First-principles data

At the MS-PBEl level, Mg5In4Al in #123 shows a near-Fermi-level density of states (DOS, window half-width ≈ 0.2 eV) of 0.363 states/eV per atom.

At the DFT-LDA level, the (11-20) facet of SrAl2 in #191 (9.3 Å thin film) shows a near-Fermi-level density of states (DOS, window half-width ≈ 0.2 eV) of 0.735 states/eV per atom.

At the hybrid DFT (HSE06) level, the (100) facet of Fe2PtNi in #119 (3.7 Å thin film) shows a near-Fermi-level density of states (DOS, window half-width ≈ 0.2 eV) of 0.325 states/eV per atom, a degree of spin polarisation around EF of -38.61 % and a largest on-site spin moment of 3.374 μ_B.

According to hybrid DFT (HSE06), a (10-10)-oriented slab of MgSc2B6 (~14 Å slab cut parallel to the {11-20} planes of the hexagonal parent structure) has a near-Fermi-level density of states (DOS, window half-width ≈ 0.2 eV) of 0.164 states/eV per atom.

At the DFT (PBEsol) level, the (100) facet of Ta3Mo in #51 (6.9 Å thin film) shows a near-Fermi-level density of states (DOS, window half-width ≈ 0.2 eV) of 1.122 states/eV per atom.

According to r2SCAN+SOC, a (001) film of Ti2Rh3 (about 8 Å thick, with Co for the outermost Rh) (remark: doubtful) has a near-Fermi-level density of states (DOS, window half-width ≈ 0.2 eV) of 0.495 states/eV per atom, a largest on-site spin moment of 1.309 μ_B and a maximum absolute site-resolved orbital moment m_orb of 0.042 μ_B.

At the DFT (r2SCAN) level, the (100) facet of CrB-type tantalum monoboride (4.9 Å thin film) shows a near-Fermi-level density of states (DOS, window half-width ≈ 0.2 eV) of 0.594 states/eV per atom.

According to DFT (PBEsol), AlBiS2 in #166 has a near-Fermi-level density of states (DOS, window half-width ≈ 0.2 eV) of 0.114 states/eV per atom.

At the v2-sregTM level, the (11-20) facet of Sc2TeS in #160 (7.5 Å thin film) shows a near-Fermi-level density of states (DOS, window half-width ≈ 0.2 eV) of 0.803 states/eV per atom.

According to rev-vdW-DF2, a (001) film of Ba3Ag2Sn2 (about 8 Å thick (on the ordered crystal's own axes), with Si for the outermost Sn) has a near-Fermi-level density of states (DOS, window half-width ≈ 0.2 eV) of 0.689 states/eV per atom.

At the DFT (PBEsol) level, Nb2S in #129 shows a near-Fermi-level density of states (DOS, window half-width ≈ 0.2 eV) of 0.631 states/eV per atom.

According to rVV10, a two-dimensional (2D) nanosheet of Zr2SeTe3 in #164 (1 layer thick) has a near-Fermi-level density of states (DOS, window half-width ≈ 0.2 eV) of 0.199 states/eV per atom.